First-principles data

r2SCAN meta-GGA run on FeRuIrAl (P4mm) finished: compression modulus = 244 GPa
r2SCAN meta-GGA run on Mn3Ta3C (P4/mmm) finished: maximum on-site magnetic moment = 3.63 μB, magnetic polarization J = 0.36 T, magnitude of the spin polarisation P at the Fermi energy = 5 %, E(lowest non-FM order) − E(FM) = -131 meV per magnetic atom